Computed values

Q: What does r2SCAN+rVV10 give for a surface Al atom (bonded to 3 O, and to C of the adsorbate; 0.7 Å above the adsorbate-free surface's top heavy atom) beside reacted SiHMe3 (split into C2H7Si (on Al and O) and CH3 (on Al)) on clean α-Al2O3(0001) (surface concentration Γ = 0.73 nm⁻²) (remark: other products may be lower)?
A: The minimum Al–O bond length is 1.73 angstrom, the Al-O bond length (max) is 1.93 angstrom and the r(Al_surf–C_ads) is 1.97 angstrom.